formula & space group & system & method & remark & result \\
\hline
beta-AgVO3 & Cm & Fe on V's site, site 2a at 0.42 0 0.64 & r²SCAN with HSE06 band edges & further charges may be stable & number of singly occupied orbitals in the 0 charge state 3; number of singly occupied orbitals in the -1 charge state 4; number of singly occupied orbitals in the -2 charge state 5 \\
LiSi$_2$N$_3$ & Cmc2$_1$ & nitrogen on the silicon site (NSi) & r²SCAN with HSE06 band edges & - & spectral width of the emission at T = 300 K (h⁺ capture, initial q = -2) 0.75 eV \\
Au$_4$Ga$_3$(001) slab & I4/mmm & terminated by Ga over Au & DFT-r2SCAN & - & tensile surface stress τ averaged over in-plane directions 2.9 N/m \\
CaTiTeO$_6$ & P312 & aluminum substitutional on titanium (AlTi) & r²SCAN with HSE06 band edges & - & number of singly occupied orbitals in the +1 charge state 2; number of singly occupied orbitals in the 0 charge state 1; number of singly occupied orbitals in the -1 charge state 0.00 \\
BeAl$_2$SiN$_4$ & I$\bar{4}$2m & lithium substitutional on beryllium (LiBe), in the growth that favours it most & r²SCAN with HSE06 band edges & further charges may be stable & E$_{form}$ (E$_F$ at midgap) 1.12 eV \\
BaSr$_3$Co$_4$O$_{12}$(01$\bar{1}$) slab & P1 & terminated by BaSr over 2 O, from the bulk band edges & r²SCAN+U & - & EA 2.68 eV \\
Ag3AsSe4 & Pmn21 & Cr on As's site, in the growth that favours it most & r²SCAN+rVV10 with HSE06 band edges & - & formation energy (charge +1, Fermi level at VBM) 1.24 eV; formation energy (charge 0, Fermi level at VBM) 1.29 eV; formation energy (charge -1, Fermi level at VBM) 1.81 eV \\
CdGa4As4Se & R3m & C on As's site, site 3a at 0 0 0.85 & DD-RSH-CAM & - & acceptor ionization energy (0/−1) 0.04 eV; (0/−1) defect level below the bottom of the conduction band 1.26 eV \\
BaP10 & Cmc21 & Ge on P's site, site 4a at 0 0.41 0.22 & r²SCAN with HSE06 band edges & - & number of singly occupied orbitals in the +1 charge state 0.00; number of singly occupied orbitals in the 0 charge state 1; number of singly occupied orbitals in the -1 charge state 0.00 \\
β-silicon nitride & P6$_3$/m & phosphorus–silicon defect pair (PSi–SiN) & PBE0 & some electrons of P_Si–Si_N(-3) may be the host's own; some electrons of P_Si–Si_N(-4) may be the host's own; P_Si–Si_N(-4) may not be converged; P_Si–Si_N can rearrange into a lower defect; the host may rearrange around P_Si–Si_N(-4) & (−3/−4) defect level above the top of the valence band 5.77 eV \\
orthorhombic yttrium trifluoride & - & interstitial boron (B$_{\mathrm{i}}$) diffusion, 3+ charge state & RPA+ on r²SCAN's orbitals & this method missed its lab check & migration energy along the [0 1 0] direction 1.29 eV \\
AuSn2 & Pbca & dilute La solute & DFT-r2SCAN & it replaces Sn & E$_{sol}$ at the solubility limit 1.25 eV; ΔV 11.1 Å³ per solute atom \\
BiMnS$_2$Cl(001) slab & Pnma & terminated by Bi over SCl, from the bulk band edges & DFT-r2SCAN & - & EA 2.66 eV \\
CaLaAgTe$_3$ & P2$_1$/m & silver on the calcium site (AgCa), in the growth that favours it most & r²SCAN+rVV10 with HSE06 band edges & further charges may be stable & E$_{form}$ (E$_F$ at midgap) 0.62 eV \\
ZrGeTeSe$_3$ & Cmc2$_1$ & - & DFT-HSE06 & - & calculated electronic band gap of a single layer 1.78 eV \\
SrMg$_2$N$_2$ & P$\bar{3}$m1 & strontium on the magnesium site (SrMg) & r²SCAN with HSE06 band edges & - & ZPL (e⁻ capture at q = +1) 2.48 eV; d$_{FC}$ (electron capture, initial charge state +1) 0.49 eV; mean phonon energy of the q → q − 1 electron-capture transition with q = +1 51 meV; lower bound on the HR factor for electron capture at charge +1 9.7; classical barrier for nonradiative electron capture in the +1 charge state 2.01 eV; peak emission energy E$_{em}$ for electron capture at charge +1 (if radiative) 1.99 eV \\